DFT results

Q: What does MACE-MPA-0 (machine-learned potential) give for TaMn₄Ru [F4̄3m] ((111) plane strained biaxially by +2%, remaining dimensions unchanged)?
A: The energy relative to the unstrained cell is 10.79 meV/atom and the mean in-plane stress, positive in tension is 7.294 GPa.

Q: What does PET-OMat-S (machine-learned potential) give for Ga₂AlBP₄ [R3m] (-0.75% (112̄0) biaxial strain)?
A: The energy relative to the unstrained cell is 1.326 meV/atom and the mean in-plane stress, positive in tension is -1.528 GPa.

Q: What does r2SCAN+D3(BJ) give for LaAuSn [P63mc] (+1% biaxial strain in the (0001) plane)?
A: The energy relative to the unstrained cell is 2.285 meV/atom and the mean in-plane stress, positive in tension is 1.385 GPa.

Task: estimate the PBEsol result for rock-salt SnTe [Fm3̄m] (+2% [110] uniaxial strain).
Answer: energy relative to the unstrained cell 1.975 meV/atom and uniaxial stress, positive in tension 1.102 GPa

Q: What does SOGGA11 give for B₂NP [I4̄2d] (-3.6% (001) biaxial strain)?
A: The energy relative to the unstrained cell is 40.69 meV/atom and the mean in-plane stress, positive in tension is -22.52 GPa.

Task: estimate the LDA result for CuBS₂ [I4̄2d] (uniaxial ε_[110] = +1%, ε_⊥ = 0).
Answer: energy relative to the unstrained cell 0.957 meV/atom and uniaxial stress, positive in tension 2.519 GPa

Q: What does LDA give for K₂Na₂OSe [P4mm] ((100) plane strained biaxially by +1.6%, remaining dimensions unchanged)?
A: The energy relative to the unstrained cell is 2.528 meV/atom and the mean in-plane stress, positive in tension is 1.231 GPa.

Q: What does MACE-MPA-0 (machine-learned potential) give for Sc₄TiO₈ [C2/m] (+1.5% (010) biaxial strain)?
A: The energy relative to the unstrained cell is 4.091 meV/atom and the mean in-plane stress, positive in tension is 3.406 GPa.

Task: estimate the MACE-MPA-0 (machine-learned potential) result for TiPt₅P [P4/mmm] ([110]–[001] shear strain: +0.75%).
Answer: energy relative to the unstrained cell 0.136 meV/atom and shear stress 0.373 GPa

Task: estimate the r2SCAN+D3(BJ)-ATM result for In₅Ga₂P₅As₂ [R3m] (+0.75% (0001) biaxial strain).
Answer: energy relative to the unstrained cell 1.270 meV/atom and mean in-plane stress, positive in tension 1.089 GPa

Task: estimate the SevenNet-l3i5 (machine-learned potential) result for Pt₂Pd₃ [I4/mmm] (+1.5% (110) biaxial strain).
Answer: energy relative to the unstrained cell 3.000 meV/atom and mean in-plane stress, positive in tension 1.969 GPa

Q: What does TM give for K₂HfH₆ [P6̄2m] (+0.5% (0001) biaxial strain)?
A: The energy relative to the unstrained cell is 0.147 meV/atom and the mean in-plane stress, positive in tension is 0.477 GPa.

Q: What does PBEsol give for CaScCu2Pb2 [P-3m1] (+0.5% biaxial strain in the (0001) plane) (remark: doubtful)?
A: The energy relative to the unstrained cell is 0.144 meV/atom.

Task: estimate the SevenNet-l3i5 (machine-learned potential) result for Pb₂AlTaO₆ [Fm3̄m] (-3% (001) biaxial strain).
Answer: energy relative to the unstrained cell 20.04 meV/atom and mean in-plane stress, positive in tension -9.020 GPa

Q: What does SevenNet-0 (machine-learned potential) give for LaYV₂O₈ [I4̄] (-2% (100) biaxial strain)?
A: The energy relative to the unstrained cell is 5.431 meV/atom and the mean in-plane stress, positive in tension is -3.375 GPa.

Q: What does MACE-MPA-0 (machine-learned potential) give for TeO3 [R-3c] (+2% uniaxial strain along [0001])?
A: The energy relative to the unstrained cell is 2.456 meV/atom and the uniaxial stress, positive in tension is 3.307 GPa.

Task: estimate the HSE06 result for La6MnZnN2 [I4/mmm] (+2.4% biaxial strain in the (110) plane) (remark: doubtful).
Answer: energy relative to the unstrained cell 7.998 meV/atom and mean in-plane stress, positive in tension 1.959 GPa

Task: estimate the SevenNet-0 (machine-learned potential) result for pyrite-type PtSb2 [Pa-3] (-0.75% biaxial strain in the (001) plane).
Answer: energy relative to the unstrained cell 0.919 meV/atom and mean in-plane stress, positive in tension -0.842 GPa

Q: What does TM give for MgMoN₂ [P6₃/mmc] (-2% [0001] uniaxial strain)?
A: The energy relative to the unstrained cell is 6.438 meV/atom and the uniaxial stress, positive in tension is -10.49 GPa.

Task: estimate the PBEsol result for AlNbO4 [Cmmm] (-1.5% uniaxial strain along [100]).
Answer: energy relative to the unstrained cell 4.548 meV/atom and uniaxial stress, positive in tension -9.082 GPa

Q: What does r2SCAN give for β-cristobalite SiO₂ [I4̄2d] ([110]–[001] shear strain: +1.5%)?
A: The energy relative to the unstrained cell is 0.484 meV/atom and the shear stress is 0.354 GPa.

Task: estimate the PBEsol result for wurtzite InAs [P63mc] (-1.5% biaxial strain in the (0001) plane).
Answer: energy relative to the unstrained cell 4.793 meV/atom and mean in-plane stress, positive in tension -1.845 GPa

Task: estimate the r2SCAN result for rock-salt CsF (-0.8% [001] uniaxial strain).
Answer: energy relative to the unstrained cell 0.380 meV/atom and uniaxial stress, positive in tension -0.400 GPa

Q: What does rev-vdW-DF2 give for ordered Sr₀.₅Ca₀.₅I₂ [P2/m] (-1% (100) biaxial strain)?
A: The energy relative to the unstrained cell is 0.827 meV/atom and the mean in-plane stress, positive in tension is -0.312 GPa.